formula; system; theory; remark; result
bare β-Ga2O3(010); "surface Ga atom (bonded to 5 O; 1.8 Å below the adsorbate-free surface's top heavy atom) beside reacted SiH2I2 (split into SiH2 (on O) and 2 × I (on Ga)), coverage 0.73 per nm²"; PBEsol ΔSCF on r²SCAN+rVV10 geometries; "its lab check passed, but had no case like this; the surface is metastable, as it has a lower form; other products may be lower"; core-level Ga 2p3/2 binding-energy shift (relative to the substrate's own line) 0.67 eV
GaAs(110) (clean surface); "surface Ga atom (bonded to 3 As, and to Cl of the adsorbate; 0.4 Å below the adsorbate-free surface's top heavy atom; one of 2 alike) beside intact adsorbed TiCl4, surface concentration Γ = 0.74 nm⁻²"; HSE06 ΔSCF on r²SCAN+rVV10 geometries; its lab check passed, but had no case like this; core-level Ga 2p3/2 binding-energy shift (relative to the substrate's own line) 0.36 eV
bare GaN(10-10); "surface Ga atom (bonded to 3 N, and to N of the adsorbate; level with the adsorbate-free surface's top heavy atom; Ga-N 1.86 to 2.00 Å, Ga-adsorbate N 2.15 Å) beside the adsorbed product of the step NH3 → NH2* + H* (NH3 dissociates at a bond to H), coverage 1.01 per nm²"; HSE06 ΔSCF on r²SCAN+rVV10 geometries; "its lab check passed, but had no case like this; the product may have lower forms"; core-level Ga 2p3/2 binding-energy shift (relative to the substrate's own line) 0.39 eV
α-cristobalite SiO2(101) with 4.9 single silanols per nm²; "Ga atom (in C4H11GaN2; bonded to 2 N, and to 2 O of the surface) of the adsorbed product of the step O-Ga(NMe2)2* + H → O-Ga(NMe2)(NMeCH2)* + H2 (earlier: Ga(NMe2)3 monomer binds at O-H and loses NMe2 as HNMe2), coverage 0.61 per nm²"; r²SCAN ΔSCF on r²SCAN+rVV10 geometries; "not checked against measurements; the product may have lower forms"; "core-level Ga 2p3/2 binding-energy shift (relative to Ga bonded to 3 N in gaseous Ga(NMe2)3) 1.00 eV; initial-state part of the Ga 2p3/2 shift (relative to Ga bonded to 3 N in gaseous Ga(NMe2)3) 1.27 eV; final-state (screening) part of the Ga 2p3/2 shift (relative to Ga bonded to 3 N in gaseous Ga(NMe2)3) -0.27 eV"